First-principles data

[HSE06 hybrid DFT] monoclinic ZrO2 in P21/c, N on O's site next to Nb on Zr's site: binding energy (positive if they attract) (Fermi level at mid-gap) = 0.60 eV, binding energy (positive if they attract) (Fermi level at the conduction band's bottom) = -0.21 eV, binding energy (positive if they attract) (between neutral defects) = 2.87 eV
[r2SCAN meta-GGA] monoclinic hafnia, nitrogen–fluorine defect pair (N(O)–F(O)) (remark: F_O–N_O(+6) may not be converged; N_O(+5) may not be converged): binding energy (positive if they attract) (F_O(+1) + N_O(+5) → F_O–N_O(+6)) = -0.92 eV
[PBE0] α-aluminum oxide in No. 167, vacancy–nitrogen defect pair (V(Al)–N(O)) (remark: N_O–v_Al can rearrange into a lower defect; v_Al can rearrange into a lower defect): binding energy (positive if they attract) (N_O(0) + v_Al(0) → N_O–v_Al(0)) = 3.70 eV, binding energy (positive if they attract) (N_O(0) + v_Al(-1) → N_O–v_Al(-1)) = 2.71 eV, binding energy (positive if they attract) (N_O(0) + v_Al(-3) → N_O–v_Al(-3)) = 0.20 eV
[HSE06 hybrid DFT] ordered Hf0.5Zr0.5O2 in No. 7, silicon–lanthanum defect pair (Si(Hf)–La(Hf)), modeled as an ordered alloy (remark: La_Hf–Si_Hf(-1) can rearrange into a lower defect): binding energy (positive if they attract) (La_Hf(-1) + Si_Hf(0) → La_Hf–Si_Hf(-1)) = 0.58 eV
[PBE0] alpha-quartz silica, sulfur–aluminum defect pair (S(O)–Al(Si)): binding energy (positive if they attract) (Al_Si(+1) + S_O(+1) → Al_Si–S_O(+2)) = 3.63 eV, binding energy (positive if they attract) (Al_Si(0) + S_O(+1) → Al_Si–S_O(+1)) = 2.18 eV, binding energy (positive if they attract) (Al_Si(-1) + S_O(+1) → Al_Si–S_O(0)) = 1.69 eV, binding energy (positive if they attract) (Al_Si(-1) + S_O(0) → Al_Si–S_O(-1)) = 0.23 eV
[HSE06 hybrid DFT] β-gallium(III) oxide, vacancy–magnesium defect pair (V(O)–Mg(Ga)): binding energy (positive if they attract) (Mg_Ga(-1) + v_O(+2) → Mg_Ga–v_O(+1)) = 0.79 eV, binding energy (positive if they attract) (Mg_Ga(-1) + v_O(0) → Mg_Ga–v_O(-1)) = 0.27 eV
[PBE0] wurtzite aluminum nitride, carbon–boron defect pair (C(N)–B(Al)): binding energy (positive if they attract) (B_Al(+1) + C_N(+1) → B_Al–C_N(+2)) = 1.80 eV, binding energy (positive if they attract) (B_Al(0) + C_N(0) → B_Al–C_N(0)) = 0.79 eV, binding energy (positive if they attract) (B_Al(0) + C_N(-1) → B_Al–C_N(-1)) = 0.47 eV
[HSE06 hybrid DFT] hafnon (hafnium silicate), phosphorus–nitrogen defect pair (P(Si)–N(O)): binding energy (positive if they attract) (N_O(+1) + P_Si(+1) → N_O–P_Si(+2)) = -0.19 eV, binding energy (positive if they attract) (N_O(0) + P_Si(+1) → N_O–P_Si(+1)) = 0.23 eV, binding energy (positive if they attract) (N_O(-1) + P_Si(+1) → N_O–P_Si(0)) = 1.14 eV, binding energy (positive if they attract) (N_O(-1) + P_Si(-1) → N_O–P_Si(-2)) = 0.22 eV
[HSE06 hybrid DFT] bixbyite In2O3 in Ia-3, Mg on In's site next to Mo on In's site: binding energy (positive if they attract) (Mg_In(-1) + Mo_In(+3) → Mg_In–Mo_In(+2)) = 1.22 eV, binding energy (positive if they attract) (Mg_In(-1) + Mo_In(+2) → Mg_In–Mo_In(+1)) = 0.86 eV
[r2SCAN meta-GGA] wurtzite gallium nitride, carbon–carbon defect pair (C(N)–C(Ga)) (remark: the host may rearrange around C_Ga–C_N(+3)): binding energy (positive if they attract) (C_Ga(+2) + C_N(+1) → C_Ga–C_N(+3)) = 1.61 eV
[r2SCAN meta-GGA] beta-silicon nitride in No. 176, hydrogen–aluminum defect pair (H(i)–Al(Si)): binding energy (positive if they attract) (Al_Si(-1) + H_i(+1) → Al_Si–H_i(0)) = 0.92 eV, binding energy (positive if they attract) (Al_Si(-1) + H_i(-1) → Al_Si–H_i(-2)) = -0.44 eV
[r2SCAN meta-GGA] diamond cubic silicon, nitrogen–indium defect pair (N(Si)–In(Si)): binding energy (positive if they attract) (In_Si(-1) + N_Si(+1) → In_Si–N_Si(0)) = 1.74 eV
[HSE06 hybrid DFT] 4H-silicon carbide, vacancy–phosphorus defect pair (V(C)–P(C)): binding energy (positive if they attract) (Fermi level at the valence band's top) = -0.49 eV, binding energy (positive if they attract) (Fermi level at mid-gap) = 0.77 eV, binding energy (positive if they attract) (Fermi level at the conduction band's bottom) = 2.01 eV, binding energy (positive if they attract) (between neutral defects) = 1.90 eV
[HSE06 hybrid DFT] zinc-blende InP in F-43m, P on In's site next to P on In's site: binding energy (positive if they attract) (Fermi level at the valence band's top) = -0.97 eV, binding energy (positive if they attract) (Fermi level at mid-gap) = 0.38 eV, binding energy (positive if they attract) (Fermi level at the conduction band's bottom) = 1.04 eV, binding energy (positive if they attract) (between neutral defects) = 0.92 eV
[PBE0] rutile germania in No. 136, silicon–arsenic defect pair (Si(Ge)–As(Ge)): binding energy (positive if they attract) (As_Ge(+1) + Si_Ge(0) → As_Ge–Si_Ge(+1)) = 0.02 eV, binding energy (positive if they attract) (As_Ge(-1) + Si_Ge(0) → As_Ge–Si_Ge(-1)) = 0.22 eV
[r2SCAN meta-GGA] rutile tin dioxide, vacancy–antimony defect pair (V(Sn)–Sb(Sn)) (remark: Sb_Sn–v_Sn can rearrange into a lower defect; v_Sn(-4) may not be converged; v_Sn can rearrange into a lower defect): binding energy (positive if they attract) (Sb_Sn(+1) + v_Sn(-4) → Sb_Sn–v_Sn(-3)) = 1.97 eV
[r2SCAN meta-GGA] 2H-tungsten diselenide in No. 194, hydrogen–chlorine defect pair (H(i)–Cl(Se)): binding energy (positive if they attract) (Cl_Se(+1) + H_i(+1) → Cl_Se–H_i(+2)) = -0.46 eV, binding energy (positive if they attract) (Cl_Se(+1) + H_i(0) → Cl_Se–H_i(+1)) = 0.13 eV
[HSE06 hybrid DFT] IGZO in No. 10, vacancy–tin defect pair (V(Ga)–Sn(Ga)), modeled as an ordered alloy (remark: the host may rearrange around Sn_Ga–v_Ga(+1); the host may rearrange around v_Ga(0); v_Ga can rearrange into a lower defect): binding energy (positive if they attract) (Sn_Ga(+1) + v_Ga(0) → Sn_Ga–v_Ga(+1)) = 0.38 eV